Computed values

We ran DLPNO-CCSD(T)/CBS//B3LYP-D4 plus ωB97M-V/SMD solvation with no outer waters and a literature proton hydration energy on the aqueous equilibrium HF ⇌ F⁻ + H⁺ (remark: the same calculation in ωB97M-V/SMD missed its lab check; the method's mean absolute error on like measurements is 3.2 log units) and found that its pKa (25 °C) is 15.0. When the aqueous equilibrium [PdCl(H2O)3]⁺ ⇌ [PdCl(OH)(H2O)2] + H⁺ is calculated with r2SCAN-D4/SMD//B3LYP-D4 with no outer waters and a literature proton hydration energy (remark: the same calculation in ωB97M-V/SMD missed its lab check; the method's mean absolute error on like measurements is 4.0 log units), the pKa (25 °C) is 0.2. When the reaction C$_3$H$_8$NO$_3$⁺(aq) ⇌ C$_3$H$_7$NO$_3$(aq) + H⁺(aq) (ligand, in any protonation state: L-serinate) is calculated with DLPNO-CCSD(T)/CBS//B3LYP-D4 plus ωB97M-V/SMD solvation with no outer waters and a literature proton hydration energy (remark: the same calculation in ωB97M-V/SMD missed its lab check; the method's mean absolute error on like measurements is 3.2 log units), the pKa (25 °C) is 1.9. When the acid ionization of [Co(NH$_3$)$_3$(H$_2$O)$_3$]³⁺ in water to H⁺ and the conjugate base [Co(NH$_3$)$_3$(OH)(H$_2$O)$_2$]²⁺ is calculated with r2SCAN-D4/SMD//B3LYP-D4 with 12 explicit outer waters (remark: the same calculation in ωB97M-V/SMD missed its lab check; the method's mean absolute error on like measurements is 2.6 log units; a species may have a lower form), the pKa (25 °C) is 1.9.